DFT results

crystal  symmetry  theory  result
lanthanum aluminum germanide (La3Al2Ge2)  C2/m  r²SCAN  R(450 nm) 45 %; R(550 nm) 48 %; R(633 nm) 50 %; R(650 nm) 50 %
TaZn2Al intermetallic  P4/mmm  r²SCAN  n(Ta 5d) per atom summed over filled states 4.9; Ta 5d-band center vs. E_F (occupied states) -2.48 eV; n(Zn 3d) per atom summed over filled states 9.9; Zn 3d-band center vs. E_F (occupied states) -7.81 eV; n(Al 3p) per atom summed over filled states 2.8; Al 3p-band center vs. E_F (occupied states) -4.14 eV
Gd2B4O9  P-1  r²SCAN  C45 -9.4 GPa; C46 -1.8 GPa; C56 -28.8 GPa
Ba3MgZn3 intermetallic  Cmcm  r²SCAN  calculated E_g 0.00 eV
Cu6Ag  I4/mmm  r²SCAN  G-modulus 45.5 GPa; E-modulus 124 GPa; Poisson's ratio σ 0.36; calculated density 9.42 g/cm^3; bulk modulus B 150 GPa; universal elastic anisotropy (A_U) 2.8
rubidium potassium vanadium chloride (Rb2KVCl6)  C2/m  r2SCAN+U+rVV10  density-of-states mass of conduction electrons 5.5 m_e; CB effective density of states at 300 K 3.3e+20 cm^-3; gap to the next-higher conduction band in the same spin channel 1.43 eV; energy of the opposite-spin conduction band minimum above the CBM 1.18 eV; effective hole mass 9.6 m_e; m_dh* 8.0 m_e
La2Ag4Zn3Ga intermetallic  P-4m2  r²SCAN  imaginary part of the dielectric constant due to interband transitions at 3 eV 5.4; imaginary part of the dielectric constant due to interband transitions at 5 eV 6.3
CsNaLaCl5  C2/c  HSE  calculated E_g 6.33 eV